| Compound | Symmetry | Method | Result |
|---|---|---|---|
| Y2SiI | P-3m1 | DFT-r2SCAN | V/N 29 Å^3/atom |
| K₃BaVS₅ | P6₃mc, hexagonal | r2SCAN+rVV10 | net spin moment 0.0 μB per atom |
| Cs2PdCl2F2 | Cmmm | DFT-HSE06 | calculated bandgap 3.5 eV |
| HoCoPd₆ | Fm-3m, cubic | DFT-r2SCAN | crystal density 11.45 g/cc; formation energy with respect to competing phases 59 meV atom⁻¹; DOS at EF 0.52 per eV per atom |